Pt₃Ni₂PdFeMn [Amm2, orthorhombic]; LAK (remark: doubtful: it includes the strain energy of another functional's geometry); mixing energy relative to MnFePdNi₅ and MnFePdPt₅ in the Amm2 structure: -74.03 meV/atom